Calculations on an unsupported 6-cation-layer Hf0.5Zr0.5O2 (110) slab cleaved from the tetragonal P42/nmc phase (indexed with a = 3.6 Å, b = 3.6 Å, c = 5.2 Å, alternating Hf/Zr layers, coverage of 2 NH3 per 26 Å² surface cell on each side) with r2SCAN+rVV10 (remark: not checked against measurements; the bare film is only metastable; it may have no barrier to the lower form; only metastable) yield an integral adsorption energy per NH3, starting from the uncovered film (negative for exothermic uptake) of -1.015 eV. Calculations on a free-standing (100) slab of nonpolar orthorhombic (Pbcn) ZrO2 with 6 cation layers (top and bottom surfaces each with 1 O swapped for as many NH per 29 Å², Miller indices of the 5.0 × 5.6 × 5.2 Å cell) with HSE06 on r2SCAN+rVV10 geometries (remark: not checked against measurements; the Pbcn crystal isn't quite a minimum; the bare film is only metastable; it may have no barrier to the lower form; only metastable) yield a formation energy per NH replacing one O of the pristine slab, using NH3 and producing H2O (negative if favorable) of 0.758 eV. Calculations on a free-standing (011) film of 8 cation layers cut from polar orthorhombic (Pca21) HfO2 (polar axis c, with 1 × (O replaced by N on the positive face and H⁺ added on the negative face) per 37 Å² cell) with r2SCAN+rVV10 (remark: not checked against measurements; the bare film is only metastable) yield an energy change relative to the clean slab per surface charge pair added, with NH3 uptake and H2O release (negative if favourable) of 0.284 eV.